Simulation summary

compound & case & theory & remark & principal ²⁹Si hyperfine value (smallest in size) [MHz] & principal ²⁹Si hyperfine value (middle in size) [MHz] & principal ²⁹Si hyperfine value (largest in size) [MHz] \\
\hline
silicon-I & $\mathrm{Zn_{Si}}$-$\mathrm{F_{i}}$ complex, charge 0, spin 1/2, about Cs symmetry, nucleus: Si with 4 Si at 2.35 to 2.36 Å, 5.77 Å from the atom with the most spin & DFT-HSE06 & the isotropic part lacks core polarization & -8.03 & -8.58 & -14.7 \\
4H-silicon carbide & $\mathrm{Fe_{Si}}$ defect, 4H polytype, charge -1, spin 5/2, on the hexagonal site of Si, about C3v symmetry, nucleus: Si with 4 C at 1.84 to 1.90 Å, 3.08 Å from the atom with the most spin, mean of 6 alike & DFT-HSE06 & the isotropic part lacks core polarization & -3.02 & -3.34 & -4.97 \\